- LaMgAg2Al2 [P-3m1, no. 164]: r2SCAN mean interband ε2 from 800 to 2500 nm 32
- YNb2Ga2 [I4/mmm, no. 139]: r2SCAN mean interband ε2 from 800 to 2500 nm 20